DFT results

1. heavily bismuth-doped silicon (Fd-3m, 3.12% of sites substituted, 1.5×10²¹ cm⁻³), periodic array of neutral dopants, at the undoped r2SCAN lattice, no spin-orbit coupling: HSE06 on r²SCAN geometries (remark: not checked against measurements) E(lowest split CBM level, doped) − E_CBM(undoped) -0.211 eV, unfolded spectral weight of the lowest component of the split conduction band minimum 84 %, E(2nd-lowest split CBM level, doped) − E_CBM(undoped) 0.300 eV, spectral weight of the second-lowest sublevel of the split CBM 12 %
2. 4H-SiC:In (P63mc, [In] = 1.0×10²¹ cm⁻³, 2.08% of Si sites), periodic array of neutral dopants, site beside 4 C (hexagonal), at the undoped r2SCAN lattice, site symmetry 3m, no spin-orbit coupling: TASK on r²SCAN geometries (remark: not checked against measurements; another form is close in energy, and other methods may prefer it) E(lowest split CBM level, doped) − E_CBM(undoped) 0.025 eV, unfolded spectral weight of the lowest component of the split conduction band minimum 29 %, E(2nd-lowest split CBM level, doped) − E_CBM(undoped) 0.074 eV, spectral weight of the second-lowest sublevel of the split CBM 60 %
3. substitutionally doped 2H-MoSe2 (P63/mmc, N on Se, site fraction 6.25%, N_N = 2.0×10²¹ cm⁻³), bulk layered crystal, periodic array of neutral dopants, at the undoped r2SCAN+rVV10 lattice, no spin-orbit coupling: TASK on r²SCAN+rVV10 geometries (remark: not checked against measurements; its carriers are neither clearly free nor bound) E(lowest split CBM level, doped) − E_CBM(undoped) 0.075 eV, unfolded spectral weight of the lowest component of the split conduction band minimum 45 %, E(2nd-lowest split CBM level, doped) − E_CBM(undoped) 0.194 eV, spectral weight of the second-lowest sublevel of the split CBM 17 %, energy shift upon doping of the third-lowest level of the split conduction band minimum 0.338 eV, spectral weight of the third-lowest level into which the conduction band edge splits 15 %
4. 2H-WS2 (P63/mmc) with a substitutional N_S density of 7.7×10²⁰ cm⁻³ (2.08% of the S sublattice), bulk layered crystal, periodic array of neutral dopants, at the undoped r2SCAN+rVV10 lattice, no spin-orbit coupling: TASK on r²SCAN+rVV10 geometries (remark: not checked against measurements) E(lowest split CBM level, doped) − E_CBM(undoped) 0.003 eV, unfolded spectral weight of the lowest component of the split conduction band minimum 29 %, E(2nd-lowest split CBM level, doped) − E_CBM(undoped) 0.068 eV, spectral weight of the second-lowest sublevel of the split CBM 53 %, energy shift upon doping of the third-lowest level of the split conduction band minimum 0.188 eV, spectral weight of the third-lowest level into which the conduction band edge splits 11 %
5. bulk SiGe (F-43m) in which Bi substitutes for 6.25% of the Ge (N_Bi = 1.5×10²¹ cm⁻³), ordered alloy, periodic array of neutral dopants, at the undoped r2SCAN lattice, no spin-orbit coupling: r²SCAN (remark: not checked against measurements) E(lowest split CBM level, doped) − E_CBM(undoped) -0.150 eV, unfolded spectral weight of the lowest component of the split conduction band minimum 87 %, E(2nd-lowest split CBM level, doped) − E_CBM(undoped) 0.375 eV, spectral weight of the second-lowest sublevel of the split CBM 10 %
6. bulk InP (F-43m) in which Sn substitutes for 6.25% of the In (N_Sn = 1.2×10²¹ cm⁻³), periodic array of neutral dopants, at the undoped r2SCAN+rVV10 lattice, no spin-orbit coupling: HSE06 on r²SCAN geometries (remark: not checked against measurements) lowest majority-spin CBM sublevel shift (doped minus undoped) -0.259 eV, spectral weight of the lowest majority-spin level of the split conduction band minimum 90 %, ΔE on doping (2nd-lowest sublevel of the split CB edge, majority spin) 0.977 eV, spectral weight of the second-lowest level into which the conduction band edge splits (majority spin) 9 %
7. Si3Ge (space group P-4m2) with 12.5% of the Ge atoms replaced by N (1.5×10²¹ cm⁻³), ordered alloy, periodic array of neutral dopants, at the undoped r2SCAN lattice, site symmetry m, no spin-orbit coupling: LAK on r²SCAN geometries (remark: not checked against measurements; another form is close in energy, and other methods may prefer it) lowest majority-spin CBM sublevel shift (doped minus undoped) -1.392 eV, spectral weight of the lowest majority-spin level of the split conduction band minimum 14 %, ΔE on doping (2nd-lowest sublevel of the split CB edge, majority spin) -0.800 eV, spectral weight of the second-lowest level into which the conduction band edge splits (majority spin) 7 %, shift on doping of the third-lowest level into which the conduction band edge splits (majority spin) 0.087 eV, spectral weight of the third-lowest level into which the conduction band edge splits (majority spin) 51 %
8. substitutionally doped 2H-WSe2 (P63/mmc, Ta on W, site fraction 12.5%, N_Ta = 2.0×10²¹ cm⁻³), bulk layered crystal, periodic array of neutral dopants, at the undoped r2SCAN+rVV10 lattice, no spin-orbit coupling: r²SCAN on r²SCAN+rVV10 geometries (remark: not checked against measurements) E(lowest split CBM level, doped) − E_CBM(undoped) 0.078 eV, unfolded spectral weight of the lowest component of the split conduction band minimum 79 %, E(2nd-lowest split CBM level, doped) − E_CBM(undoped) 0.190 eV, spectral weight of the second-lowest sublevel of the split CBM 15 %
9. heavily doped InP (F-43m) with 3.7% substitution of P by O ([O] = 7.3×10²⁰ cm⁻³), periodic array of neutral dopants, at the undoped r2SCAN+rVV10 lattice, no spin-orbit coupling: HSE06 on r²SCAN geometries (remark: not checked against measurements; its carriers are neither clearly free nor bound; the conduction band edge is ill-defined) E(lowest split CBM level, doped) − E_CBM(undoped) -1.146 eV, unfolded spectral weight of the lowest component of the split conduction band minimum 37 %, E(2nd-lowest split CBM level, doped) − E_CBM(undoped) 0.349 eV, spectral weight of the second-lowest sublevel of the split CBM 59 %
10. Fd-3m diamond doped to a level of 2.8×10²¹/cm³ by replacing 1.56% of its C with N, periodic array of neutral dopants, at the undoped r2SCAN lattice, site symmetry 3m, no spin-orbit coupling: HSE06 on r²SCAN geometries (remark: not checked against measurements) doping-induced shift of the lowest sublevel of the split Ec (minority spin, ↓) -0.507 eV, share of the minority-spin CBM spectral weight carried by the lowest split level 29 %, doping-induced conduction-band-edge shift ΔEc for the second-lowest split component (minority spin) -0.086 eV, minority-spin spectral weight of the second-lowest level of the split conduction band edge 49 %, shift on doping of the third-lowest level into which the conduction band edge splits (minority spin) 0.526 eV, spectral weight of the third-lowest level into which the conduction band edge splits (minority spin) 17 %
11. 4H-SiC:Ge (P63mc, [Ge] = 3.0×10²¹ cm⁻³, 6.25% of Si sites), periodic array of neutral dopants, site beside 4 C (hexagonal), at the undoped r2SCAN lattice, site symmetry 3m, no spin-orbit coupling: r²SCAN (remark: not checked against measurements; another form is close in energy, and other methods may prefer it) E(lowest split CBM level, doped) − E_CBM(undoped) -0.003 eV, unfolded spectral weight of the lowest component of the split conduction band minimum 27 %, E(2nd-lowest split CBM level, doped) − E_CBM(undoped) 0.060 eV, spectral weight of the second-lowest sublevel of the split CBM 58 %, energy shift upon doping of the third-lowest level of the split conduction band minimum 0.229 eV, spectral weight of the third-lowest level into which the conduction band edge splits 13 %
12. InAs (F-43m) with C on 6.25% of the In sites (1.1×10²¹ cm⁻³), periodic array of neutral dopants, at the undoped r2SCAN+rVV10 lattice, no spin-orbit coupling: HSE06 on r²SCAN geometries (remark: not checked against measurements; its carriers are neither clearly free nor bound; the conduction band edge is ill-defined) E(lowest split CBM level, doped) − E_CBM(undoped) -0.669 eV, unfolded spectral weight of the lowest component of the split conduction band minimum 72 %, E(2nd-lowest split CBM level, doped) − E_CBM(undoped) 1.565 eV, spectral weight of the second-lowest sublevel of the split CBM 24 %
13. GaAs (F-43m) with S on 1.56% of the As sites (3.4×10²⁰ cm⁻³), periodic array of neutral dopants, at the undoped r2SCAN lattice, no spin-orbit coupling: r²SCAN (remark: not checked against measurements) E(lowest split CBM level, doped) − E_CBM(undoped) -0.100 eV, unfolded spectral weight of the lowest component of the split conduction band minimum 89 %, E(2nd-lowest split CBM level, doped) − E_CBM(undoped) 0.275 eV, spectral weight of the second-lowest sublevel of the split CBM 9 %
14. 4H-SiC (P63mc) with As on 2.78% of the C sites (1.3×10²¹ cm⁻³), periodic array of neutral dopants, site beside 4 Si (hexagonal), at the undoped r2SCAN lattice, site symmetry 3m, no spin-orbit coupling: HSE06 on r²SCAN geometries (remark: not checked against measurements; another form is close in energy, and other methods may prefer it) E(lowest split CBM level, doped) − E_CBM(undoped) -0.185 eV, unfolded spectral weight of the lowest component of the split conduction band minimum 88 %, E(2nd-lowest split CBM level, doped) − E_CBM(undoped) -0.016 eV, spectral weight of the second-lowest sublevel of the split CBM 9 %
15. heavily tin-doped germanium (Fd-3m, 3.12% of sites substituted, 1.4×10²¹ cm⁻³), periodic array of neutral dopants, at the undoped r2SCAN lattice, no spin-orbit coupling, conduction band edge taken at L: LAK on r²SCAN geometries (remark: not checked against measurements) E(lowest split CBM level, doped) − E_CBM(undoped) -0.011 eV, unfolded spectral weight of the lowest component of the split conduction band minimum 74 %, E(2nd-lowest split CBM level, doped) − E_CBM(undoped) 0.186 eV, spectral weight of the second-lowest sublevel of the split CBM 23 %
16. heavily thallium-doped germanium (Fd-3m, 3.12% of sites substituted, 1.4×10²¹ cm⁻³), periodic array of neutral dopants, at the undoped r2SCAN lattice, no spin-orbit coupling, conduction band edge taken at L: r²SCAN (remark: not checked against measurements) E(lowest split CBM level, doped) − E_CBM(undoped) 0.048 eV, unfolded spectral weight of the lowest component of the split conduction band minimum 71 %, E(2nd-lowest split CBM level, doped) − E_CBM(undoped) 0.286 eV, spectral weight of the second-lowest sublevel of the split CBM 21 %
17. bulk SiGe (F-43m) in which Bi substitutes for 6.25% of the Si (N_Bi = 1.5×10²¹ cm⁻³), ordered alloy, periodic array of neutral dopants, at the undoped r2SCAN lattice, no spin-orbit coupling: HSE06 on r²SCAN geometries (remark: not checked against measurements) E(lowest split CBM level, doped) − E_CBM(undoped) -0.185 eV, unfolded spectral weight of the lowest component of the split conduction band minimum 87 %, E(2nd-lowest split CBM level, doped) − E_CBM(undoped) 0.324 eV, spectral weight of the second-lowest sublevel of the split CBM 10 %
18. Fd-3m Ge_(1−x)Sn_x with x = 0.781% (3.4×10²⁰ substitutional Sn atoms per cm³), periodic array of neutral dopants, at the undoped r2SCAN lattice, no spin-orbit coupling, conduction band edge taken at L: LAK on r²SCAN geometries (remark: not checked against measurements) E(lowest split CBM level, doped) − E_CBM(undoped) -0.001 eV, unfolded spectral weight of the lowest component of the split conduction band minimum 89 %, E(2nd-lowest split CBM level, doped) − E_CBM(undoped) 0.076 eV, spectral weight of the second-lowest sublevel of the split CBM 10 %
19. Fd-3m Ge_(1−x)P_x with x = 1.85% (8.1×10²⁰ substitutional P atoms per cm³), periodic array of neutral dopants, at the undoped r2SCAN lattice, no spin-orbit coupling, conduction band edge taken at L: LAK on r²SCAN geometries (remark: not checked against measurements) E(lowest split CBM level, doped) − E_CBM(undoped) -0.149 eV, unfolded spectral weight of the lowest component of the split conduction band minimum 88 %, E(2nd-lowest split CBM level, doped) − E_CBM(undoped) 0.436 eV, spectral weight of the second-lowest sublevel of the split CBM 11 %
20. Sb-doped 3C-SiC (F-43m) with 6.25% of the C sites substituted (3.0×10²¹ cm⁻³), periodic array of neutral dopants, at the undoped r2SCAN lattice, no spin-orbit coupling: HSE06 on r²SCAN geometries (remark: not checked against measurements) E(lowest split CBM level, doped) − E_CBM(undoped) -1.206 eV, unfolded spectral weight of the lowest component of the split conduction band minimum 30 %, E(2nd-lowest split CBM level, doped) − E_CBM(undoped) 0.093 eV, spectral weight of the second-lowest sublevel of the split CBM 66 %
21. bulk ZnO (P63mc) in which tin occupies 2.78% of the zinc positions (impurity density 1.2×10²¹ cm⁻³), periodic array of neutral dopants, at the undoped r2SCAN lattice, no spin-orbit coupling: TASK on r²SCAN geometries (remark: not checked against measurements; the conduction band edge is ill-defined) E(lowest split CBM level, doped) − E_CBM(undoped) -0.684 eV, unfolded spectral weight of the lowest component of the split conduction band minimum 68 %, E(2nd-lowest split CBM level, doped) − E_CBM(undoped) 0.927 eV, spectral weight of the second-lowest sublevel of the split CBM 31 %
22. hexagonal SiC (4H, P6₃mc) containing 7.6×10²⁰ N atoms/cm³ in place of 1.56% of the C atoms, periodic array of neutral dopants, site beside 4 Si (quasi-cubic), at the undoped r2SCAN lattice, site symmetry 3m, no spin-orbit coupling: r²SCAN (remark: not checked against measurements; another form is close in energy, and other methods may prefer it) E(lowest split CBM level, doped) − E_CBM(undoped) -0.250 eV, unfolded spectral weight of the lowest component of the split conduction band minimum 29 %, E(2nd-lowest split CBM level, doped) − E_CBM(undoped) -0.010 eV, spectral weight of the second-lowest sublevel of the split CBM 66 %
23. heavily niobium-doped β-Ga2O3 (C2/m) with dopants occupying 4.17% of the gallium sites (1.6×10²¹ atoms/cm³), periodic array of neutral dopants, site beside 6 O, at the undoped r2SCAN lattice, site symmetry m, no spin-orbit coupling: LAK on r²SCAN geometries (remark: not checked against measurements; dopant states pin the Fermi level, so the carrier count is an estimate) lowest majority-spin CBM sublevel shift (doped minus undoped) -0.004 eV, spectral weight of the lowest majority-spin level of the split conduction band minimum 30 %, ΔE on doping (2nd-lowest sublevel of the split CB edge, majority spin) 0.156 eV, spectral weight of the second-lowest level into which the conduction band edge splits (majority spin) 66 %
24. bulk InP (F-43m) in which O substitutes for 6.25% of the P (N_O = 1.2×10²¹ cm⁻³), periodic array of neutral dopants, at the undoped r2SCAN+rVV10 lattice, no spin-orbit coupling: LAK on r²SCAN geometries (remark: not checked against measurements; its carriers are neither clearly free nor bound; the conduction band edge is ill-defined) E(lowest split CBM level, doped) − E_CBM(undoped) -1.096 eV, unfolded spectral weight of the lowest component of the split conduction band minimum 56 %, E(2nd-lowest split CBM level, doped) − E_CBM(undoped) 0.743 eV, spectral weight of the second-lowest sublevel of the split CBM 31 %, energy shift upon doping of the third-lowest level of the split conduction band minimum 1.322 eV, spectral weight of the third-lowest level into which the conduction band edge splits 9 %